First-principles data

KInI2 (P4/mmm) by hybrid DFT (HSE06) -> calculated direct gap Eg^dir 2.08 eV
Fe2Sb2O7 (Fd-3m) by r2SCAN+U -> magnetic moment 0.0 μB/atom
NaMnCl4 (R-3) by r2SCAN+U -> ΔHf -1.5 eV per atom
LuCl3 (P6_3/mmc) by r2SCAN+rVV10 -> magnetic moment 0.0 μB/atom
Sr3Fe3O8 (Pmmm) by DFT (r2SCAN) -> volume 12 Å3/atom
Li4Mo3O8 (R3m) by DFT (PBE) -> magnetic moment 0.0 μB/atom
(C2H2N4)(Cl2) (P-1) by r2SCAN+D4 -> volume 14 Å3/atom
Sr2OTe (P4/nmm) by hybrid DFT (HSE06) -> calculated bandgap 2.8 eV
As2O3 (Cc), spin-restricted by r2SCAN+rVV10 -> mass per unit volume 4.07 g/cm^3, cohesive energy of the solid 4.22 eV per atom [experiment: As2O3 (phase not stated): density 3.873 g/cm³ (273 K); As2O3 (arsenolite, Fd-3m): cohesive energy 4.1007 eV per atom (0 K)]
SrBi2O6 (P6_3/mcm) by DFT (r2SCAN) -> mass per unit volume 6.85 g/cm^3, formation energy ΔEcp relative to the most competing phases 31 meV per atom, cohesive energy of the solid 4.08 eV per atom
Mn2Cu3Ge3 (P6_3/mcm) by DFT (r2SCAN) -> volume 15 Å3/atom
Cs4MgCdSe4 (I222) by r2SCAN+rVV10 -> magnetic moment 0.0 μB/atom